formula & space group & theory & net moment with spins free to turn [μB per formula unit] \\
\hline
pyrochlore Y$_2$Mn$_2$O$_7$ & - & r2SCAN+rVV10, by a search for non-collinear orders & 6.00 \\
Sc$_2$Mn$_3$Ir & C2/m & r2SCAN, by a search for non-collinear orders & 2.34 \\
D019 Mn$_3$Ge & - & r2SCAN, by a search for non-collinear orders & 0.00 \\
Zr$_2$Fe$_3$Al & P6$_3$/mmc & r2SCAN, by a search for non-collinear orders & 0.00 \\
spinel ZnCr$_2$S$_4$ & Fd-3m & r2SCAN, by a search for non-collinear orders & 0.00 \\
spinel CoCr2O4 & Fd-3m & r2SCAN+U, by a search for non-collinear orders & 3.00 \\
Y2MnOs3 & P63/mmc & r2SCAN, by a search for non-collinear orders & 0.00 \\
Mn$_3$GaN & Pm-3m & r2SCAN, by a search for non-collinear orders & 0.00 \\